CeAu2Si2 [I4/mmm] | r²SCAN | calculated density 10.2 g/cm³
CaBaSiS4 [P21/m] | r²SCAN+rVV10 (remark: elastically unstable) | calculated density 3.24 g/cm³
MnGeOTe [P21/m] | r²SCAN | calculated density 5.88 g/cm³
Gd3FeAlS7 [P63] | r²SCAN | calculated density 5.16 g/cm³
PtRhO4 [Cmmm] | r²SCAN | calculated density 9.42 g/cm³
CuNiTiSc [F-43m] | r²SCAN | calculated density 5.96 g/cm³
PdK2Br4Cl2 [C2/m] | r²SCAN+rVV10 | calculated density 3.83 g/cm³
Au2USi2 [P4/nmm] | r²SCAN | calculated density 12 g/cm³
YAsO3 [P21/m] | r²SCAN (remark: elastically unstable) | calculated density 5.60 g/cm³
FeCo3 [P63/mmc] | r²SCAN | calculated density 8.73 g/cm³
Ti2Pb3O7 [I4/mmm] | r²SCAN | calculated density 8.63 g/cm³
AuIrHf2 [P4/mmm] | r²SCAN (remark: elastically unstable) | calculated density 16.9 g/cm³